Calculated properties

- Ni2PAs (C2/m), at 2 GPa: PBEsol Fermi-level density of states 0.431 states/eV per atom
- rhombohedral ZrSi2N4 (R3m): LDA electron effective mass 0.79 m_e
- orthorhombic Fe7Co (Pmmm): PET-OMat-S (machine-learned potential) (remark: without LO-TO splitting) highest phonon wavenumber at q = 0 (without LO–TO splitting) 256 cm⁻¹
- TaSi4C5 (R3m): GFN1-xTB (tight binding) N(E) within ~0.2 eV of E_F 0.321 states/eV per atom, polycrystalline shear modulus in the Voigt-Reuss-Hill approximation 97.86 GPa, isotropic Young's modulus in the Voigt–Reuss–Hill (VRH) scheme 249.6 GPa, C11 348.4 GPa, C12 117.8 GPa, C13 90.08 GPa